Within HSE06 hybrid DFT, gallium-site tin (SnGa) in ordered ScRu2Ga0.5Al0.5 (P4/mmm) (1/4 substitution) is found to have a substitution energy E_sub of -0.3 eV.
A neutral ytterbium-site vacancy (VYb) in Bi2YbO4Cl (P4/mmm) (32-atom simulation cell, with respect to the elemental phases) was studied in optPBE-vdW, where its ΔEf equals 11.5 eV.
The (10-10) face of Ga3PtNb2 (P63/mmc) (13.4 Å thin film) was studied in r2SCAN+rVV10+SOC, where its WF equals 4.2 eV.
The (10-10) surface of Co5Ni (P-62m) (11.1 Å film) was studied in r2SCAN meta-GGA, where its surface energy γ equals 2.5 J/m^2.
Within DFT (PBEsol), silver-site lead (Pb_Ag) in VAg3S3Se (R3m) (1/12 substitution) is found to have a substitution energy E_sub of 0.2 eV.
Within HSE06 hybrid DFT, Ag3PtMg2 (P2/m) is found to have a D(E) averaged from about 0.4 eV below to about 0.4 eV above EF of 0.252 states/eV per atom.
A neutral As vacancy (next to 4 Ga) in InGa2AsSb2 (Pm) (24-atom cell, from the pure elements) was studied in PET-OMat-S (machine-learned potential), where its ΔEf equals 2.4 eV.
Within HSE06 hybrid DFT, CuAu2Sc3 (P4/mmm) is found to have a D(E) averaged from about 0.2 eV below to about 0.2 eV above EF of 0.500 states/eV per atom.